Calculated properties

When a freestanding sheet of BiSbSTe₂ is calculated with revPBE+D3(BJ) (remark: doubtful), the ionization energy is 4.8 eV.
When a freestanding sheet of ZrSnS₄ (+3% in-plane uniaxial strain perpendicular to the shortest lattice vector) is calculated with DFT-PBE, the ionization energy is 6.6 eV.
When a freestanding sheet of AsP is calculated with DFT-r2SCAN, the ionization energy is 4.7 eV.
When a freestanding sheet of Sb₂Te₂Se (biaxial strain ε_∥ = +4%) is calculated with DFT-PBEsol, the ionization energy is 5.1 eV.
When a freestanding sheet of SnSSe is calculated with revPBE (remark: doubtful), the ionization energy is 5.6 eV.
When a freestanding sheet of In₂Ga₂SSe₃ (biaxial strain ε_∥ = -1.5%) is calculated with HSE06@PBE (remark: doubtful), the ionization energy is 6.5 eV.
We ran DFT (LDA) on a sheet of Ti2S3Se and found that its ionization energy is 6.3 eV.
We ran DFT-HSE06 on a freestanding sheet of Ge₂PBr (biaxial strain ε_∥ = +2.4%) and found that its ionization energy is 5.8 eV.
We ran PBE+D3 on a freestanding sheet of Ge₂CO₂ (biaxial strain ε_∥ = -3%) and found that its ionization energy is 7.9 eV.
We ran PBE+D3 on a freestanding sheet of GeS (-0.75% uniaxial strain along the shortest lattice vector) and found that its ionization energy is 5.1 eV.
When a sheet of HfSe2 (on the lattice of TiSe2) is calculated with HSEsol (remark: doubtful: this k-mesh is coarse for a metal), the ionization energy is 5.5 eV.
When a sheet of PtS2 is calculated with SCAN, the ionization energy is 6.7 eV.
When a sheet of BiI3 is calculated with DFT-PBE, the ionization energy is 6.6 eV.
We ran revTPSS on a freestanding sheet of GeSb₂S₄ (remark: doubtful) and found that its ionization energy is 5.8 eV.
We ran rev-vdW-DF2 on a sheet of WMoS2Te2 (+1.2% biaxial strain in its plane) and found that its ionization energy is 5.2 eV.
We ran DFT-PBEsol on a sheet of ZrTiSn2S8 and found that its ionization energy is 6.6 eV.
We ran PBE+D3(BJ) on a freestanding sheet of Bi₂Te₃ and found that its ionization energy is 5.4 eV.
We ran PBE0@PBE on a freestanding sheet of GeP (biaxial strain ε_∥ = +0.5%) and found that its ionization energy is 6.4 eV.
When a freestanding sheet of GeSb₂Te₄ (biaxial strain ε_∥ = +1.5%) is calculated with DFT-PBEsol (remark: doubtful), the ionization energy is 4.7 eV.
We ran DFT-PBE on a freestanding sheet of ordered W₀.₅Mo₀.₅Te₂ and found that its ionization energy is 4.8 eV.
When a freestanding sheet of HfTiSiGeTe₈ is calculated with DFT-PBE (remark: doubtful), the ionization energy is 4.7 eV.
We ran DFT-r2SCAN on a freestanding sheet of Bi₂InSbS₆ (remark: doubtful) and found that its ionization energy is 6.1 eV.
We ran PBE+D3 on a freestanding sheet of TeI (biaxial strain ε_∥ = -0.75%) and found that its ionization energy is 5.0 eV.
When a freestanding sheet of ZrS₂ (constrained to the PtS₂ lattice) is calculated with DFT-PBE, the ionization energy is 6.2 eV.
We ran RPBE on a sheet of CrGaS2Cl2 (on the lattice of CrGaS2Br2) and found that its ionization energy is 6.6 eV.
When a freestanding sheet of Sc₂Sb₂SeS₃Te₂ is calculated with DFT-HSE06 (remark: doubtful), the ionization energy is 6.5 eV.
We ran HSE03 on a freestanding sheet of TiSn₂S₆ and found that its ionization energy is 6.9 eV.
We ran DFT-PBEsol on a freestanding sheet of RbI and found that its ionization energy is 5.7 eV.
When a freestanding sheet of HfSeTe (biaxial strain ε_∥ = +1.2%) is calculated with DFT-PBE, the ionization energy is 4.8 eV.
When a freestanding sheet of In₄AlGaTe₆ is calculated with DFT-PBE (remark: doubtful), the ionization energy is 5.4 eV.
We ran PBE+D3(BJ) on a freestanding sheet of BiSbTe₃ (biaxial strain ε_∥ = +3.2%) and found that its ionization energy is 5.3 eV.
We ran PBE0@PBE on a sheet of GaTeCl and found that its ionization energy is 7.5 eV.